Calculated properties

r2SCAN meta-GGA run on HoErO2S [P3m1, trigonal] finished: formation energy = -3.58 eV atom⁻¹
r2SCAN meta-GGA run on Sc2IrPdGa4 [Amm2] finished: volume-normalized absorption cross section of a small nanosphere in water (400–700 nm) = 16 μm²/μm³, volume-normalized absorption cross section of a small nanosphere in water (700–1350 nm) = 5.9 μm²/μm³